Simulation summary

HSE06 gives the C–N complex (C_i–N_i) in silicon (charge 0, spin 1/2, about Cs symmetry, nucleus: Si with 4 Si at 2.33 to 2.36 Å, 5.14 Å from the atom with the most spin, mean of 2 alike) a N↑ − N↓ in the atom's Voronoi cell of 0.015 electrons, a N_s↑ − N_s↓ in the atom's PAW sphere of 0.002 electrons and a p-projected spin magnetization within the atom's PAW sphere of 0.005 electrons.